According to r²SCAN, the (10-10) surface of TaZn3 (space group P63/mmc) (11.9 Å film) has a surface energy per unit area of 1.97 J/m2. According to r²SCAN, the (101) surface of NbW4Mo5 (space group P4/mmm) (9.3 Å film) has a workfunction of 3.84 eV. According to LDA, Li substituting for Mg in ZrMgO3 (space group R-3) (1/8 substitution) has a net spin magnetisation per cell of 0.998 μB and a highest spin magnetic moment among all atomic sites of 0.091 μB. At the PBEsol level, a (11-20)-oriented surface of W3V4Ti2 (space group P-3m1) (slab thickness = 8.7 Å) shows a surface energy per unit area of 2.72 J/m2. According to r2SCANh, Ta2VO6 (space group P42/mnm) (remark: not the ground state) has a calculated maximum gap around the Fermi energy of 1.156 eV, a calculated energy of the lowest unoccupied state relative to the highest occupied state of 1.156 eV and a highest spin magnetic moment among all atomic sites of 2.308 μB. According to optPBE-vdW, a neutral Mg-on-Au antisite in CaMg2Au2 (space group P4/mmm) (30-atom cell) has a DOS near E_F (about ±0.4 eV) of 0.476 states/eV per atom. According to r²SCAN, Cd substituting for In in InBi3Se6 (space group Cmc21) (1/4 substitution) has a cell parameter a of 11.68 Å, a unit-cell edge length b of 14.61 Å, a lattice parameter c of 6.924 Å, a ⟨d⟩ from the doped site to its 4 NNs of 2.648 Å and a ΔV_atom/V_atom of 1.601 %. According to LDA, a neutral Mg-on-Sr antisite (site 1 of 2) in Sr3Mg3Ga8 (space group C2/m) (28-atom cell, from the pure elements) (remark: doubtful: it includes the strain energy of another functional's geometry) has an E_f of 2.25 eV. According to HSE06, the (001) surface of VGe2O6 (space group C2/c) (10.4 Å film) (remark: doubtful: the run may have ended in a false, metastable or unconverged electronic or spin state) has a calculated electronic band gap of 0.00 eV. At the PBEsol level, a neutral Al monovacancy in Al3CuLa3Si2 (space group P31m) (27-atom cell, chemical potentials of the pure elements) shows an E_f of 1.49 eV. According to PBEsol, Sn2Ge3Se4Te (space group Cm) has an average volume per atom of 24.7 A^3/atom. According to PBEsol, a (100)-oriented surface of PbFCl-type NdSeF (slab thickness = 6.0 Å) has a VBM depth below vacuum of 4.83 eV. According to r2SCAN+SOC, K substituting for Ba in BaTeSe2 (space group P4mm) (1/8 substitution) has a DOS near E_F (about ±0.4 eV) of 0.246 states/eV per atom. At the HSE06 level, Re substituting for As in Ag3AsS4 (space group Pmn21) (1/4 substitution) (remark: doubtful: two programs disagree under PBEsol) shows a highest spin magnetic moment among all atomic sites of 1.030 μB. At the PBEsol+DMFT level, a neutral Na-on-Ru antisite in RuSr2NaO6 (space group P21/c) (calculated in a cell of 40 atoms) shows a largest screened d-shell local moment in the paramagnetic phase of 0.731 μB and a max. d-shell μ_inst of 1.774 μB. At the PBEsol level, PdCsO6I (space group P312) (remark: without LO-TO splitting) shows a highest Γ-point phonon frequency of 647 cm^-1. At the r²SCAN level, Sn substituting for In (site 8 of 8) in GaIn4Mg2 (space group P1) (1/16 substitution) shows a cell parameter a of 6.373 Å, a unit-cell edge length b of 7.138 Å, a lattice parameter c of 7.764 Å, a ⟨d⟩ from the doped site to its 12 NNs of 3.235 Å and a ΔV_atom/V_atom of 0.294 %. At the SOGGA level, a neutral Zn monovacancy (4-fold site) in Ga4Zn3AgLa2 (space group P-4m2) (30-atom cell, chemical potentials of the pure elements) (remark: doubtful: it includes the strain energy of another functional's geometry) shows an E_f of 1.89 eV. At the PBEsol level, Ca2SnTe3 (space group P-3m1) shows a θ_D from the mean sound velocity of 230.6 K. At the r2SCAN+D3(BJ) level, RbCsTe (space group P4/nmm) shows a calculated electronic band gap of 2.23 eV. According to PBEsol, a (110)-oriented surface of Zn5Hf4Sc (space group P4/mmm) (slab thickness = 4.6 Å) has a workfunction of 4.09 eV. At the r²SCAN level, S substituting for Br in rock-salt RbBr (space group Fm-3m) (1 in 16) shows a net spin magnetisation per cell of 0.997 μB and a highest spin magnetic moment among all atomic sites of 0.523 μB. At the PBEsol level, Hf substituting for Sc (site 1 of 3) in ZrSc3Ge2C2 (space group P3m1) (1/12 substitution) shows a DOS near E_F (about ±0.4 eV) of 0.284 states/eV per atom. At the rMS-RPBEl level, a sheet of Sc2S3 (space group P-3m1) (3 layers) shows an average electron effective mass of 0.83 m_e.